First-principles data

compound & space group & case & functional & remark & result \\
\hline
P diffusion in bulk hcp Ru & - & - & RPBE & the same calculation in r2SCAN missed its lab check & Qd, including any defect formation 3.35 eV \\
amorphous InGaZnO_x (In/Ga/Zn molar ratio 3/2/1) & - & O atom (bonded to 3 In and 1 Zn; 2.78 Å from the defect) at an O vacancy with one H 3.5 Å away (charge -1; as H on metal; the missing O was bonded to 1 Ga and 3 Zn; the metals nearest to the vacant site are Zn at 1.5 Å, Ga at 1.7 Å, Zn at 2.0 Å, In at 3.3 Å and Ga at 3.5 Å) & r2SCAN meta-GGA & such values missed their lab check; a learned potential made the glass; metals trap two of the electrons, and in HSE06 such forms are almost never as stable as charge +1; the sign means little, as η is near 1 & ¹⁷O quadrupole coupling C_Q (eQV_zz/h) -1.69 MHz; EFG asymmetry parameter η 0.99 \\
dissociation of adsorbed 1,3-cyclohexadiene into adsorbed cyclo[CH2CHCHCHCHCH] and adsorbed H on Pt(111) & - & chd: 1,3-cyclohexadiene & rev-vdW-DF2 & not checked against measurements & energy of reaction with all species adsorbed separately -0.36 eV \\
O at an interstitial site near the interface between (11-20)-oriented 4H-SiC and its SiO2 overlayer & - & 1.0 Å into the amorphous SiO2 from interface 2, bonded to 2 Si at charge +2, bonded to 2 Si at charge -2 & TASK & one site in one model; includes a wider rearrangement of the stack; the defect moves or rebonds away from this site; its depth differs with its charge; the same calculation in HSE06 missed its lab check & effective Hubbard correlation energy U of the defect at charge +1 1.09 eV \\
Al(iPr-amd)(CH3)2 adsorbed at the Al-terminated Ni2Al3(10-11) surface & - & iPr-amd: N,N'-diisopropylacetamidinate & r²SCAN+rVV10//rev-vdW-DF2 & the same calculation in rev-vdW-DF2 missed its lab check; some starts fell apart, so it may be short-lived & adsorption energy E_ads (negative = bound) -1.86 eV; formation energy referenced to solid Al and gas-phase CH4, NH3 and H2 5.79 eV \\
BN & F-43m & B on N's site, charge +3, spin 1/2, about C1 symmetry, nucleus: B with 3 N at 1.52 to 1.57 Å and 1 B at 1.74 Å, 1.74 Å from the atom with the most spin & HSE06 hybrid DFT & this charge is never the stable one; in a test radical the isotropic part was over 25% off the all-electron value & isotropic hyperfine parameter a for ¹¹B 44.9 MHz; axial part b of the boron-11 hyperfine tensor (where A∥ = a + 2b) 18.0 MHz \\
layered hexagonal (held flat) Al0.67Sc0.33N with Zn on 4.17% of the cation sites and O on 4.17% of the anion sites & - & stress-free, one quasi-random Al30Sc16Zn2N46O2 cell & DFT-LDA & not checked against measurements & energy relative to the wurtzite-type (B4) structure 43.1 meV per formula unit \\
(110) face of GaAs with no preadsorbed species & - & etch step *GaCl2 + Cl2(g) → *GaCl2-Cl + Cl (on 1 As), where Cl is shared with Ga (Cl2 splitting its Cl-Cl bond; once the site has reacted with 2 Cl2), 1.35 nm² cell & transition-state theory on HSE06-D3(BJ)//r²SCAN+rVV10 & not checked against measurements; a barrierless path may exist; a higher saddle may lie on the way; a lower path may exist; the molecule first splits at other atoms; the saddle covers only a later part of the step & decadic logarithm of the rate coefficient in s⁻¹ for passage over the barrier from the path's initial configuration at 25 °C 7.4; decadic logarithm of the rate coefficient in s⁻¹ for passage over the barrier from the path's initial configuration at 250 °C 9.6; decadic logarithm of the rate coefficient in s⁻¹ for passage over the barrier from the path's initial configuration at 600 °C 10.8 \\
reaction Al(CH3CH(CH2)CH3)3* → Al(CH3CH(CH2)CH3)2* + CH3CH(CH2)CH3* on Al-terminated RuAl(100) precovered with 1.2 dmbd per nm² & - & 1.61 nm² cell, dmbd: 2,3-dimethylbutadiene & rev-vdW-DF2 & - & dTS(Al-C), breaking bond 2.37 Å; magnitude of the imaginary vibrational wavenumber at the saddle point, slab kept rigid 62 cm-1; net Bader charge of the adsorbate at the transition state -0.71 e; zero-point energy correction to the forward activation energy 0.02 eV \\
the fourth intermediate in the aqueous cleavage of the Si-C bond of SiF3-CH2SiH3 (a cluster model of SiC or SiCO) by NH2O⁻ & - & 3 further explicit waters, etchant at 1 mol/L, associative path; at this point: adduct & B3LYP-D4/C-PCM & - & Si-C bond distance (bond to the leaving group) 1.930 Å \\
TaN & P-6m2 & free-standing 0.72 nm thick (0001) film, 5 atomic layers, both faces Ta-terminated, with 6.7 F atoms/nm² adsorbed in an ordered layer on the top face & r2SCAN meta-GGA & magnetic here, unlike the bulk, perhaps spuriously; not relaxed again in its lowest spin state & vertical distance of fluorine above the slab's uppermost atom 1.37 Å; shortest F–Ta adsorbate–substrate distance 2.19 Å \\
RuTi & Pm-3m, cubic & Zn on the Ti site & optB86b-vdW on r²SCAN geometries & not checked against measurements; may not be converged with the cell's size & defect formation energy of dissolved Zn, chemical potentials fixed by bulk Zn and bulk Ti 0.80 eV \\
the gas-phase protolysis Ru(CH3)Cp(CO)2 + HCl → Ru(CH3)Cl(CO)2 + CpH & - & - & transition-state theory with Eckart tunneling on PW6B95-D3(BJ)//ωB97X-D3(BJ) (ωB97X-V for some structures) & the same calculation in ωB97M-V missed its lab check on rates; part of the path wasn't followed, so the barrier may be higher & log10 rate constant (cm3 molecule-1 s-1, 100 °C, high-P limit) -30.4; log10 rate constant (cm3 molecule-1 s-1, 200 °C, high-P limit) -26.6; log10 rate constant (cm3 molecule-1 s-1, 300 °C, high-P limit) -24.2; log10 rate constant (cm3 molecule-1 s-1, 400 °C, high-P limit) -22.4 \\
Σ59 (553)[1-10] symmetric tilt grain boundary in fcc Cu & - & pulled along its normal at 0 K with the lateral lattice held, 50-site bicrystal 2.5 Å across at its narrowest with boundaries 12 Å apart, 450 eV cutoff, strain counted from the clean bicrystal's length & r2SCAN meta-GGA & - & length of the Cu–Cu bond that lengthens most under the load, at 0% strain 2.59 Å; largest inscribed sphere radius at 0% strain, with atoms treated as points 2.0 Å \\
bixbyite In2O3 & Ia-3 & Sn on In's site next to a vacancy of In, on the In site with 6 O neighbours at a mean 2.18 Å and the In site with 6 O neighbours at a mean 2.19 Å, net spin 2 μB at charge +2 and 1 μB at charge +1 & HISS + one-dimensional multiphonon theory with HSE06 coupling & the host also self-traps holes; the repulsion is overstated; such values missed their lab check badly, and real capture can be far faster & direct nonradiative multiphonon hole capture cross section at T = 300 K, initial charge state +1 3.5e-20 cm² \\
hydroxyl-covered (0001) facet of hexagonal-phase La2O3 (10.0 OH/nm²) & - & band of the O-H stretch of hydrogen-bonded OH bonded to three La (one mode per cell) at the reacting site after the step O-H* + MoO2Cl2 → O-MoO2Cl* + HCl, 1.2 nm² cell & rev-vdW-DF2 & not checked against measurements; one of several forms of this termination; the product may have lower forms & per-cell infrared absorption intensity for light polarized normal to the surface 17 km/mol \\
Ge(110), with one H on each top Ge atom & - & etch step (*Ge)(*GeH)2GeCl + Cl2(g) → (*Ge)(*GeH)GeCl2 + *GeHCl (Cl2 breaking the Ge-Ge chain bond), 1.36 nm² cell & HSE06-D3(BJ)//r²SCAN+rVV10 & its k-points omit Γ, so the gap may be too wide & calculated E_gap (thin slab, incl. surface states, before reaction) 2.47 eV; slab HOMO energy vs. vacuum before the reaction step -5.37 eV; E_LUMO (slab, before reaction, vs. vacuum) -2.90 eV \\
bixbyite Y2O3 & - & complex of Ca on the Y site and the O vacancy, charge 0, spin 1/2, on the Y site with 6 O at a mean 2.28 Å, about C1 symmetry, nucleus: O with 4 Y at 2.25 to 2.32 Å, 4.54 Å from the atom with the most spin & HSE06 hybrid DFT & - & ¹⁷O principal hyperfine coupling constant (smallest in magnitude) -6.91 MHz; ¹⁷O HFC principal value Aii (second largest in magnitude) -7.07 MHz; largest-magnitude principal value of the ¹⁷O hyperfine tensor -14.1 MHz; core-polarization contribution to the ¹⁷O isotropic hyperfine coupling constant 1.53 MHz \\
Ga in place of one Si atom 5.4 Å below the Sc-terminated ScSi(010) surface & - & axes c < a < b & r²SCAN+rVV10 on rescaled rev-vdW-DF2 geometries & the same calculation in rev-vdW-DF2 missed its lab check on pure metals & substitution energy of Ga for Si (Ga referenced to gas-phase GaH3 minus 3/2 H2, Si to solid Si) -1.23 eV \\
oxidative attack of Br2 on the Cd–S bond of the Cd(OH)(H2O)2–SH cluster model of CdS in water & - & 3 further explicit waters, etchant at 1 mol/L, multistep oxidation & LC-ωPBE-D3(BJ)/SMD//B3LYP-D4 & this method missed its lab check; includes the metal's uptake of water; the metal may hold too few waters & G(reactant complex) − G(separated reactants) at 25 °C 6.4 kJ/mol; Gibbs energy of the first intermediate relative to the separated reactants, with the bond whole and no new group other than water on the metal, 25 °C -30.3 kJ/mol; G(TS2) − G(separated reactants) for Br–Br breaking with 2 H transfers at 25 °C -29.9 kJ/mol; relative free energy of the second intermediate (reference: separated reactants), bond not yet broken, oxidant already split, no new ligand apart from water on the metal, 25 °C -152.3 kJ/mol; G(TS3, Cd-Br forming) − G(separated reactants) at 25 °C -139.3 kJ/mol; Gibbs energy of the third intermediate relative to the separated reactants (with the bond whole and a new group other than water on the metal after the oxidant has split, 25 °C) -169.2 kJ/mol \\
YAl3N4 & Cm, monoclinic & Cd on the Y site, an ordered alloy & r²SCAN with HSE06 band edges & this method missed its lab check on levels & zero-phonon line for electron capture in charge state 0 2.49 eV; lattice relaxation energy for electron capture by the 0 charge state 0.52 eV; average vibrational quantum for electron capture by a centre of charge 0 70 meV; S (Huang–Rhys, lower bound) for e⁻ capture at q = 0 7.4; classical ΔEb for nonradiative electron capture at charge 0 1.87 eV; emission bandwidth at 300 K for electron capture by a center of charge 0 0.48 eV \\
amorphous In-Ga-O with In:Ga = 1:5 & - & O atom (bonded to 3 Ga; 2.72 Å from the defect) at an O vacancy holding one H (charge -1; as H on metal; the missing O was bonded to 3 Ga; nearest metals Ga at 1.7 Å, Ga at 1.8 Å, Ga at 2.2 Å, In at 3.2 Å and Ga at 3.4 Å) & r2SCAN meta-GGA & such values missed their lab check; a learned potential made the glass; metals trap two of the electrons, and in HSE06 such forms are almost never as stable as charge +1 & ¹⁷O quadrupole coupling C_Q (eQV_zz/h) 6.19 MHz; EFG asymmetry parameter η 0.15 \\
rutile TiO2 & P4_2/mnm, tetragonal & complex of F on the O site and F on the O site, charge 0, spin 1, about C2 symmetry, nucleus: Ti with 6 O at 1.91 to 2.00 Å, 3.56 Å from the atom with the most spin, mean of 2 alike & PBEsol on HSE06 geometries & hardly checked against measurements for such a metal; the orbital term is left out, and may be large & dipolar hyperfine constant T for ⁴⁷Ti (A∥ = a_iso + 2T) -0.17 MHz \\
bare 4H-SiC(11-20) & - & surface C atom (bonded to 3 Si, and to C of the adsorbate; 0.1 Å above the adsorbate-free surface's top heavy atom) beside intact adsorbed pyridine, coverage 0.93 per nm² & PBEsol ΔSCF on r²SCAN+rVV10 geometries & - & C 1s core-level binding energy (CLBE, from the surface's pre-adsorption vacuum level, aligned to one measured peak) 289.33 eV; carbon 1s core-electron binding energy shift (ΔCEBE) from the same level in the substrate 1.23 eV \\